- bare Mo(110), C6H6 adsorbed, 1.12 nm² cell, gas at 10 Pa: transition-state theory on optB88-vdW//r2SCAN+rVV10 (remark: not checked against measurements) log10 of the equilibrium fractional coverage by the intact molecule, ignoring reactions (250 °C) 0.0
- bare W(110), NH3 adsorbed on a full inhibitor layer of acetic acid (bound by AcOH → C2H3O2* + ½ H2; 7.4 per nm²), 1.48 nm² cell, gas at 10 Pa: transition-state theory on rev-vdW-DF2//r2SCAN+rVV10 (remark: r2SCAN+rVV10 missed its lab check on layers' densities and losses) log10 of the equilibrium fractional coverage by the intact molecule, ignoring reactions (250 °C) -8.2
- clean (0001) facet of Ru, tricarbonyl(trimethylenemethane)ruthenium adsorbed on a full inhibitor layer of 3-hexyne (bound by hexyne → C6H9* + ½ H2; 3.2 per nm²), less one molecule per cell,, cell footprint 1.57 nm², gas pressure set to 10 Pa: transition-state theory on r2SCAN+rVV10 (remark: not checked against measurements; with estimated vibrations) log10 of the equilibrium fractional coverage by the intact molecule, ignoring reactions (250 °C) -9.2
- clean (111) facet of Pt, HfI4 adsorbed, cell footprint 1.07 nm², gas pressure set to 10 Pa: transition-state theory on rev-vdW-DF2//r2SCAN+rVV10 (remark: this method missed its lab check on desorption; its electronic state is in doubt) log10 of the equilibrium fractional coverage by the intact molecule, ignoring reactions (250 °C) 0.0
- a-Si2N2O (NH2: 1.7 nm⁻², OH: 3.4 nm⁻², NH: 3.4 nm⁻²), HfCl4 adsorbed on a full inhibitor layer of (dimethylamino)trimethylsilane (bound by SiMe3(NMe2) + H* → SiC3H9* + C2H7N; 2.5 per nm²), cell footprint 1.18 nm², gas pressure set to 10 Pa: transition-state theory on rev-vdW-DF2//r2SCAN+rVV10 (remark: not checked against measurements; one patch of a glass that a learned potential made; the slab has a lower form; with estimated vibrations) log10 of the equilibrium fractional coverage by the intact molecule, ignoring reactions (250 °C) -12.2
- clean (111) facet of Cu, trichloro(cyclopentadienyl)hafnium adsorbed on a full inhibitor layer of butanethiol (bound by BuSH → C4H9S* + ½ H2; 6.1 per nm²), less one molecule per cell,, cell footprint 1.48 nm², gas pressure set to 10 Pa: transition-state theory on rev-vdW-DF2//r2SCAN+rVV10 (remark: not checked against measurements; with estimated vibrations) log10 of the equilibrium fractional coverage by the intact molecule, ignoring reactions (250 °C) -9.9
- a-SiO2 (4.1 OH/nm²), WF6 adsorbed on a full inhibitor layer of bis(dimethylamino)dimethylsilane (bound by SiMe2(NMe2)2 + H* → SiC4H12N* + C2H7N; 2.1 per nm²), less one molecule per cell,, cell footprint 1.45 nm², gas pressure set to 10 Pa: transition-state theory on r2SCAN+rVV10 (remark: not checked against measurements; one patch of a glass that a learned potential made; the reference layer relaxed to a lower form; the slab has a lower form; with estimated vibrations) log10 of the equilibrium fractional coverage by the intact molecule, ignoring reactions (400 °C) -9.1
- amorphous Si3N4 with surface densities of 4.3 NH2 and 4.3 NH per nm², MoO2Cl2 adsorbed on a full inhibitor layer of butyltrihydroxysilane (bound by Si(nBu)(OH)3 + NH2* → SiC4H11O3* + NH3; 3.4 per nm²), less one molecule per cell,, cell footprint 1.16 nm², gas pressure set to 10 Pa: transition-state theory on HSE06-D3(BJ)//r2SCAN+rVV10 (remark: not checked against measurements; one patch of a glass that a learned potential made; the reference layer relaxed to a lower form; the slab has a lower form; with estimated vibrations) log10 of the equilibrium fractional coverage by the intact molecule, ignoring reactions (400 °C) -3.9
- bare TiN(100), bis(ethylcyclopentadienyl)ruthenium adsorbed on a full inhibitor layer of 1-hexyne (bound by BuCCH → C6H9* + ½ H2; 5.6 per nm²), less one molecule per cell,, 1.78 nm² cell, gas at 10 Pa: transition-state theory on rev-vdW-DF2//r2SCAN+rVV10 (remark: not checked against measurements; its electronic state is in doubt; with estimated vibrations) log10 of the equilibrium fractional coverage by the intact molecule, ignoring reactions (250 °C) -9.4
- amorphous WO3 with 4.1 × 10¹⁴ OH/cm² (model of W native oxide), tetrakis(dimethylamido)hafnium adsorbed on a full inhibitor layer of trimethoxy(propyl)silane (bound by Si(nPr)(OMe)3 + H* → SiC5H13O2* + CH4O; 2.0 per nm²), less one molecule per cell,, cell footprint 1.46 nm², gas pressure set to 10 Pa: transition-state theory on HSE06-D3(BJ)//r2SCAN+rVV10 (remark: not checked against measurements; one patch of a glass that a learned potential made; with estimated vibrations) log10 of the equilibrium fractional coverage by the intact molecule, ignoring reactions (250 °C) -5.2
- a-TiO2 (4.1 OH/nm²), tricarbonyl(trimethylenemethane)ruthenium adsorbed on a full inhibitor layer of acetylacetone (enol) (bound by Hacac + OH* → C5H7O2* + H2O; 2.0 per nm²), less one molecule per cell,, cell footprint 1.46 nm², gas pressure set to 10 Pa: transition-state theory on HSE06-D3(BJ)//r2SCAN+rVV10 (remark: not checked against measurements; one patch of a glass that a learned potential made; with estimated vibrations) log10 of the equilibrium fractional coverage by the intact molecule, ignoring reactions (250 °C) -6.0
- a-Al2O3 (7.2 OH/nm²), (ethylcyclopentadienyl)(pyrrolyl)ruthenium adsorbed, cell footprint 1.11 nm², gas pressure set to 10 Pa: transition-state theory on HSE06-D3(BJ)//r2SCAN+rVV10 (remark: not checked against measurements; one patch of a glass that a learned potential made; the slab has a lower form) log10 of the equilibrium fractional coverage by the intact molecule, ignoring reactions (250 °C) 0.0